formula	space group	case	functional	remark	result
Sr₂N₂Cl	C2/c	-2% (001) biaxial strain	HSE06	-	V/N 19.4 A^3/atom
TaTiGe	P6̄2m	-	r2SCAN	-	heat of formation -0.53 eV atom⁻¹
Mo₄ZnGaC₂	P6̄m2	-	HSE06	-	heat of formation -0.09 eV atom⁻¹
HfSnO4	Cmmm	at 7.5 GPa	r2SCAN	-	frequency of the lowest Γ-point optical mode (negative values denote imaginary frequencies) 95.78 cm-1; Tr(κL)/3 at 300 K 36.83 W/(m·K); mean κ_lat of the monoisotopic crystal at T = 300 K 37.58 W/(m·K)
Zr₂GaSi₂	C2/c	-	PBEsol	-	bulk modulus B0 139 GPa
MgRuIrGe	F-43m	-	PBEsol	-	V/N 13.8 A^3/atom
TaMoRuPt	Pmmm	-	WC	-	average DOS within approximately ±0.2 eV of the Fermi level 0.731 states/eV per atom; average band velocity magnitude at EF 5.708 10⁵ m/s
Zn3TeS2	I212121	+3% biaxial strain in the (001) plane, other dimensions held	LDA	-	strain energy 17.29 meV atom⁻¹; average in-plane normal stress (+ tensile, − compressive) 4.461 GPa
Sr₂IrO₃	Immm	-	r2SCAN	-	heat of formation -2.20 eV atom⁻¹
Mg2PbSe4	I-42m	-	LDA	-	V/N 27.0 A^3/atom
Na₂MgHgF₆	R3	+0.5% [11̄00] uniaxial strain	r2SCAN	-	cell parameter a 5.636 Å; c 14.50 Å; crystal density 4.822 g/cm3; average nearest-neighbour interatomic distance 2.073 Å; minimum first-shell coordination distance d_min of Na 2.221 Å; first-shell Na bond distance (max.) 2.378 Å
SbTaO₄	Pnc2	-	PBEsol	doubtful	mh* (harmonic average over directions) 1.164 m0
AlB2-type ScZn₂	-	-3% (0001) biaxial strain	LDA	-	theoretical energy band gap 0.00 eV
AlB2-type ZrB2	P6/mmm	+3% shear strain between [0001] and [1-100]	PET-MAD-S 1.6 (machine-learned potential)	-	frequency of the lowest Γ-point optical mode (negative values denote imaginary frequencies) 404.9 cm-1
MgBeGe2P4	I-4	-	DD-PBE0	-	theoretical Eg (direct) 1.915 eV
K2I3Cl	P-1	-	r2SCAN	doubtful	average electron effective mass 1.23 m0
Hf₅NbPd₂	I4/mmm	-	SevenNet-l3i5 (machine-learned potential)	-	bulk modulus B0 137 GPa
VGe₂W₃	P4/mmm	-	AM05	-	heat of formation 0.17 eV atom⁻¹
TiNb₃C₂	P3m1	-	WC	-	average DOS within approximately ±0.2 eV of the Fermi level 0.752 states/eV per atom
full-Heusler Co₂FeSi	-	+2.25% (001) biaxial strain	r2SCAN	doubtful	DOS spin polarization near EF 71.69 %
Zr₄N₃	Cmmm	-	r2SCAN	-	heat of formation -1.71 eV atom⁻¹
Li₄CaAs₂	R3̄m	-	HSE06	-	theoretical Eg (direct) 2.557 eV
CdZn4Se2Te3	R3m	-	r2SCAN+D3(BJ)	-	average electron effective mass 0.13 m0
SrCaCuGa	Amm2	-	SCAN	-	theoretical energy band gap 0.00 eV
Ga₄TiO₈	C2/m	-	PBEsol	-	heat of formation -2.21 eV atom⁻¹
Ti3Mo3Au2	R32	-	PET-MAD-S 1.6 (machine-learned potential)	-	frequency of the lowest Γ-point optical mode (negative values denote imaginary frequencies) 83.60 cm-1
Cd₄Bi₂O	I4/mmm	-	PBEsol	-	heat of formation -0.14 eV atom⁻¹
PbCd3Se2S2	C2	+3% shear strain between [001] and [010]	HSE06	-	theoretical energy band gap 2.16 eV
CsYHgF₆	P312	uniaxially strained by +2% along [0001], zero transverse strain	r2SCAN	-	frequency of the lowest Γ-point optical mode (negative values denote imaginary frequencies) 51.34 cm-1; mean high-frequency relative permittivity 2.064; static refractive index n(0) averaged over directions 1.437; double refraction (ne − no) -0.070
BiSb3STe5	Pm	-1.2% uniaxial strain along [001]	SevenNet-0+D3(BJ) (machine-learned potential)	-	strain energy 0.429 meV atom⁻¹; stress along the uniaxial loading direction (positive for tension) -0.369 GPa
W₂V₄C₅Si	P3m1	-	r2SCAN+SOC	-	V/N 10.3 A^3/atom
Ir6Ge2Si	P-6	-	LDA	-	V/N 14.3 A^3/atom